- CaSO4 (space group I41/a): r²SCAN+U energy of formation -2.44 eV/atom; vs measured: CaSO4 (anhydrite, Cmcm): formation enthalpy -1434.5 kJ/mol (298 K)
- Mg2Mo3F15 (space group P2/m): r²SCAN net moment 0.00 μB/atom
- Fe9Li7O16 (space group P1, #1): r²SCAN+U largest atomic moment 3.73 μB, magnetisation 0.10 T, lead of parallel spins over the best other order -205 meV per magnetic atom
- BiEuO4 (space group P2/c, #13), species: H2, start: crystal: r²SCAN+rVV10 mass that the first step takes up as H2 0.28 %